Computed values

c-silicon, B_i, -1 charge state, 1 × 10²⁰ defects per cm³, at 300 K within the relaxation time approximation, excluding scattering by free carriers | HSE06 (partly with r2SCAN force constants) + T-matrix and Boltzmann transport (remark: the same calculation in r2SCAN missed its lab check on dopants that give free carriers; rough, as its electronic state depends on the k-points) | phonon frequency (below which 50% of the heat is carried) 1.5 THz | phonon mean free path (below which 50% of the heat is carried) 1900 nm
hexagonal gallium nitride, B_i, +1 charge state, 1 × 10²⁰ defects per cm³, at 300 K within the relaxation time approximation, excluding scattering by free carriers | r2SCAN + T-matrix and Boltzmann transport (remark: this method missed its lab check on dopants that give free carriers; the defect's scattering is probably a little low) | phonon frequency (below which 50% of the heat is carried) 2.1 THz | phonon mean free path (below which 50% of the heat is carried) 780 nm
3C-SiC in F-43m, Pb on C's site, charge +3, 3 unpaired electrons, no free-carrier scattering, 1e20 defects/cm³, 300 K, relaxation-time approximation | PBEsol (partly with r2SCAN force constants) + T-matrix and Boltzmann transport (remark: the same calculation in r2SCAN missed its lab check on dopants that give free carriers; the defect's scattering is probably a little low; leaves out scattering by the defect's spin or reorientation; from a small supercell, whose images affect the defect strongly) | phonon frequency (below which 50% of the heat is carried) 5.3 THz | phonon mean free path (below which 50% of the heat is carried) 150 nm
zinc-blende boron phosphide, As_i, +1 charge state, 1 × 10²⁰ defects per cm³, at 300 K within the relaxation time approximation, excluding scattering by free carriers | HSE06 (partly with r2SCAN force constants) + T-matrix and Boltzmann transport (remark: the same calculation in r2SCAN missed its lab check on dopants that give free carriers; from a small supercell, whose images affect the defect strongly) | phonon frequency (below which 50% of the heat is carried) 3.6 THz | phonon mean free path (below which 50% of the heat is carried) 120 nm
monoclinic ZrO2 in P21/c, Ge on Zr's site, neutral, 1e20 defects/cm³, 300 K, relaxation-time approximation | r2SCAN + T-matrix and Boltzmann transport (remark: this method missed its lab check; the host's anharmonic force constants fit less well than usual) | phonon frequency (below which 50% of the heat is carried) 2.7 THz | phonon mean free path (below which 50% of the heat is carried) 24 nm
zinc-blende ZnTe, Sb_Zn, +1 charge state, 1 × 10²⁰ defects per cm³, at 300 K within the relaxation time approximation, excluding scattering by free carriers | PBEsol (partly with r2SCAN force constants) + T-matrix and Boltzmann transport (remark: the same calculation in r2SCAN missed its lab check on dopants that give free carriers; the defect's scattering is probably a little low; from a small supercell, whose images affect the defect strongly) | phonon frequency (below which 50% of the heat is carried) 1.3 THz | phonon mean free path (below which 50% of the heat is carried) 60 nm
zinc-blende aluminum arsenide in F-43m, B_As, RTA at 300 K, 1×10^20 uncharged defects per cm³, each with 2 unpaired electrons | PBEsol (partly with r2SCAN force constants) + T-matrix and Boltzmann transport (remark: the same calculation in r2SCAN missed its lab check; leaves out scattering by the defect's spin or reorientation; rough, as its electronic state depends on the k-points; sensitive to a small gap between the defect's levels) | phonon frequency (below which 50% of the heat is carried) 1.4 THz | phonon mean free path (below which 50% of the heat is carried) 280 nm